We ran r²SCAN on a Zn atom (bonded to 4 O; 2.99 Å from the defect) at interstitial H (charge -1; as a hydroxyl; nearest metals Zn at 2.4 Å, Zn at 2.5 Å, Zn at 2.7 Å, Zn at 2.8 Å and Zn at 2.8 Å) in amorphous oxide of In and Zn in the atomic ratio 1:5 (remark: such values missed their lab check; a learned potential made the glass; it may ionize in a larger cell; metals trap two of the electrons, and in HSE06 such forms are almost never as stable as charge +1; the sign means little, as η is near 1) and found that its nuclear quadrupole coupling constant C_Q of ⁶⁷Zn is 16.3 MHz and its quadrupolar asymmetry parameter ηQ is 0.90.
We ran LAK on r2SCAN geometries on a Zn atom (bonded to 5 O; to 4 O without the defect; 3.97 Å from the defect) at interstitial H (charge -1; as H on metal; nearest metals Zn at 1.6 Å, Zn at 1.7 Å, Ga at 3.2 Å, Ga at 3.2 Å and Ga at 3.5 Å) in amorphous oxide of Ga and Zn in the atomic ratio 1:1 (remark: such values missed their lab check; a learned potential made the glass; usually not the lowest form at this charge; includes a lasting rearrangement of the glass) and found that its nuclear quadrupole coupling constant C_Q of ⁶⁷Zn is -21.2 MHz.
We ran HSE06 on r2SCAN geometries on a Zn atom (bonded to 3 O; to 4 O without the defect; 1.63 Å from the defect) at an O vacancy (charge 0; the missing O was bonded to 1 Ga and 3 Zn; nearest metals Zn at 1.5 Å, Zn at 1.6 Å, Zn at 1.6 Å, Ga at 2.6 Å and Zn at 3.2 Å) in amorphous oxide of Ga and Zn in the atomic ratio 1:5 (remark: such values missed their lab check; a learned potential made the glass) and found that its nuclear quadrupole coupling constant C_Q of ⁶⁷Zn is 20.1 MHz.
When a Zn atom (bonded to 5 O; 3.81 Å from the defect) at interstitial H (charge -1; as H on metal; nearest metals Zn at 1.6 Å, In at 1.9 Å, Zn at 2.7 Å, Zn at 3.0 Å and Zn at 3.1 Å) in amorphous oxide of In and Zn in the atomic ratio 1:3 is calculated with LAK on r2SCAN geometries (remark: such values missed their lab check; a learned potential made the glass; usually not the lowest form at this charge), the nuclear quadrupole coupling constant C_Q of ⁶⁷Zn is 7.1 MHz.
We ran HSE06 on r2SCAN geometries on a Zn atom (bonded to 5 O; to 4 O without the defect; 2.62 Å from the defect) (the lower in coupling of 2 such) at interstitial H (charge +1; as a hydroxyl; nearest metals Ga at 2.3 Å, Zn at 2.6 Å, Zn at 2.6 Å, Ga at 3.0 Å and Zn at 3.3 Å) in amorphous oxide of Ga and Zn in the atomic ratio 2:1 (remark: such values missed their lab check; a learned potential made the glass) and found that its nuclear quadrupole coupling constant C_Q of ⁶⁷Zn is 9.4 MHz.
We ran r²SCAN on a Zn atom (with a share of the trapped electrons; neighbours O at 1.96, 2.00 and 2.17 Å; nearest metal Ga at 2.47 Å; 1.97 Å from the defect) at an O vacancy (charge 0; the missing O was bonded to 1 Ga and 3 Zn; nearest metals Ga at 1.4 Å, Zn at 2.0 Å, Zn at 2.4 Å, Zn at 2.5 Å and Ga at 3.4 Å) in amorphous oxide of Ga and Zn in the atomic ratio 1:2 (remark: such values missed their lab check; a learned potential made the glass; includes a lasting rearrangement of the glass) and found that its nuclear quadrupole coupling constant C_Q of ⁶⁷Zn is 20.8 MHz and its quadrupolar asymmetry parameter ηQ is 0.53.
When a Zn atom (bonded to 5 O; to 4 O without the defect; 2.34 Å from the defect) at interstitial H (charge -1; as a hydroxyl; nearest metals Zn at 2.3 Å, Zn at 2.4 Å, Zn at 2.5 Å, Zn at 2.6 Å and In at 2.8 Å) in amorphous In-Ga-Zn-O (In:Ga:Zn = 2:1:3) is calculated with HSE06 on r2SCAN geometries (remark: such values missed their lab check; a learned potential made the glass; metals trap two of the electrons, and in HSE06 such forms are almost never as stable as charge +1; includes a lasting rearrangement of the glass), the nuclear quadrupole coupling constant C_Q of ⁶⁷Zn is 12.6 MHz.
When a Zn atom (bonded to 4 O; 3.84 Å from the defect) at interstitial H (charge +1; as a hydroxyl; nearest metals Zn at 2.4 Å, Ga at 2.7 Å, Zn at 2.8 Å, Ga at 2.8 Å and Zn at 2.9 Å) in amorphous InGaZnO4 with a low mass density of 5.53 g cm⁻³ is calculated with r²SCAN (remark: such values missed their lab check; a learned potential made the glass; the sign means little, as η is near 1), the nuclear quadrupole coupling constant C_Q of ⁶⁷Zn is -35.5 MHz and the quadrupolar asymmetry parameter ηQ is 0.92.
We ran HSE06 on r2SCAN geometries on a Zn atom (bonded to 4 O; 3.35 Å from the defect) at an O vacancy with one H 3.0 Å away (charge -1; as H on metal; the missing O was bonded to 1 Ga and 2 Zn; the metals nearest to the vacant site are Ga at 1.6 Å, Zn at 1.7 Å, Zn at 2.0 Å, Zn at 3.0 Å and Zn at 3.2 Å) in amorphous In-Ga-Zn-O (In:Ga:Zn = 5:1:3) (remark: such values missed their lab check; a learned potential made the glass; it may ionize in a larger cell; metals trap two of the electrons, and in HSE06 such forms are almost never as stable as charge +1) and found that its nuclear quadrupole coupling constant C_Q of ⁶⁷Zn is 17.2 MHz.
We ran r²SCAN on a Zn atom (bonded to 4 O; 2.65 Å from the defect) at interstitial H (charge -1; as a hydroxyl; nearest metals Zn at 2.6 Å, Zn at 2.6 Å, Zn at 2.6 Å, Ga at 2.7 Å and Zn at 2.7 Å) in amorphous In-Ga-Zn-O (In:Ga:Zn = 1:3:6) (remark: such values missed their lab check; a learned potential made the glass; metals trap two of the electrons, and in HSE06 such forms are almost never as stable as charge +1; includes a lasting rearrangement of the glass; the sign means little, as η is near 1) and found that its nuclear quadrupole coupling constant C_Q of ⁶⁷Zn is 21.7 MHz and its quadrupolar asymmetry parameter ηQ is 0.92.
When a Zn atom (bonded to 4 O at 1.98 to 2.02 Å) in amorphous oxide of In and Zn in the atomic ratio 1:2 (defect-free, quenched sample 3) is calculated with LAK on r2SCAN geometries (remark: such values missed their lab check; a learned potential made the glass), the nuclear quadrupole coupling constant C_Q of ⁶⁷Zn is 43.4 MHz.
When a Zn atom (bonded to 4 O; 3.12 Å from the defect) at interstitial H (charge -1; as a hydroxyl; nearest metals In at 2.3 Å, Ga at 2.5 Å, Ga at 2.6 Å, Ga at 2.7 Å and Zn at 3.0 Å) in amorphous In-Ga-Zn oxide (In:Ga:Zn = 2:3:1) is calculated with HSE06 on r2SCAN geometries (remark: such values missed their lab check; a learned potential made the glass; metals trap two of the electrons, and in HSE06 such forms are almost never as stable as charge +1; includes a lasting rearrangement of the glass), the nuclear quadrupole coupling constant C_Q of ⁶⁷Zn is -25.4 MHz.